First-principles data

When the reaction O-H* + Ti(NMe2)4 → O-Ti(NMe2)3* + HNMe2 (first ligand exchange) on amorphous InGaZnO4 with an areal OH density of 6.9 groups/nm² (1.16 nm² cell) is calculated with r2SCAN+rVV10 (remark: one patch of a glass that a learned potential made; other bonds change too), the Bader charge of the reacting H atom at the transition state is 0.58 e, the Bader charge of the reacting Ti atom at the transition state is 2.16 e and the Bader charge of the reacting N atom at the transition state is -1.19 e.
When SiH2(ads) → SiH(ads) + H(ads) on Si-terminated RhSi(011) (MnP type, axes b < a < c) is calculated with r2SCAN+rVV10//rev-vdW-DF2 (remark: not checked against measurements), the reaction energy (each species adsorbed separately) is 0.00 eV.
When the reaction N-H* + SiCl4 → N-SiCl3* + HCl on a-Si3N4 slab terminated by NH2 (4.3 nm⁻²) and NH (4.3 nm⁻²) (1.16 nm² cell, gas at 10 Pa) is calculated with transition-state theory on rev-vdW-DF2//r2SCAN+rVV10 (remark: not checked against measurements; its edge-sharing tetrahedra may be unusually reactive; one patch of a glass that a learned potential made; the adsorbed by-product has given its proton to another atom; the slab has a lower form), the Arrhenius activation energy of desorption of the gaseous product (250 °C) is 1.10 eV and the log10 of the rate constant of desorption of the gaseous product in s⁻¹ (250 °C) is 5.7.
We ran r2SCAN on HSE06 geometries on interstitial F in α-quartz SiO2 [P3221] (charge 0, spin 1/2, about C1 symmetry, nucleus: F with 1 Si at 1.62 Å, part of the defect, 3.64 Å from the atom with the most spin) and found that its net spin on the atom (in its Voronoi cell) is 0.007 electrons.
When the etch step (*Ge)2(*GeCl)SiCl + Cl(g) → (*Ge)2SiCl2 + *GeCl• (Cl• breaking the Si-Ge dimer bond, from the Si side; Ge in place of three of the site's Si neighbours) on Si(100)-(2×1), with one Cl on each dimer atom (1.18 nm² cell) is calculated with RPBE//r2SCAN+rVV10 (remark: r2SCAN+rVV10 missed its lab check on barriers; a structure isn't fully relaxed; its electronic state is in doubt; other bonds change too; semilocal DFT tends to lower or remove radicals' barriers; the etchant has already bound at the start; the saddle may be that of another motion), the activation barrier (from an intermediate) is 0.25 eV.
When AlN [P63mc] (wurtzite structure, in uniaxial strain normal to (11-20), lateral lattice held) is calculated with r2SCAN (remark: past the first instability in r2SCAN), the volume change (at 24% tensile strain) is 24.0 %, the volume change (at 27% tensile strain) is 27.0 %, the volume change (at 30% tensile strain) is 30.0 %, the volume change (at 33% tensile strain) is 33.0 % and the volume change (at 36% tensile strain) is 36.0 %.
When a Zn atom (bonded to 4 O; to 5 O without the defect; 2.47 Å from the defect) at interstitial H (charge -1; as H on metal; nearest metals In at 1.8 Å, In at 2.1 Å, Zn at 2.5 Å, Ga at 2.5 Å and Zn at 3.2 Å) in amorphous In-Ga-Zn-O (In:Ga:Zn = 4:2:3) is calculated with r2SCAN (remark: such values missed their lab check; a learned potential made the glass; usually not the lowest form at this charge), the quadrupole coupling C_Q of ⁶⁷Zn is -15.6 MHz and the field-gradient asymmetry η is 0.17.
We ran PBEsol on rescaled r2SCAN geometries on O bound to the Al vacancy in TiAl3 [I4/mmm] (the lowest of the inequivalent Al sites, O next to 2 Al and 2 Ti, including the vacancy's formation, O taken from H2O with release of H2, removed Al referred to the pure element) (remark: not checked against measurements) and found that its solution energy (without zero-point energy) is 1.57 eV and its solution energy (with zero-point energy from r2SCAN) is 1.34 eV.